Computed values

compound & symmetry & case & functional & remark & result \\
\hline
ordered In0.25Al0.75P & P-43m & hafnium-on-indium substitution (HfIn), an ordered alloy & r2SCAN & - & net atomic charge of Hf from Bader analysis, defect charge state +1 1.96 e \\
ordered Mg0.125Zn0.875Se & F-43m & hafnium-on-zinc substitution (HfZn), an ordered alloy, on the 4b site with 4 Se neighbours at a mean 2.47 Å & r2SCAN & - & net atomic charge of Hf from Bader analysis, defect charge state +2 2.06 e \\
HfF4 in the amorphous phase & - & top Hf atom (originally bonded to 6 F) carrying 4 C2H5 (the surface has 4 F fewer), 1.39 nm² cell & r²SCAN+rVV10 & one site of one small amorphous model & Bader charge q of the hafnium atom 2.28 e; total net charge on the ligands (Bader) -1.96 e; outward displacement Δz of the hafnium atom 1.70 angstrom; shortest surface bond of the Hf atom 2.09 angstrom; residual coordination number of the Hf atom to the surface 1 \\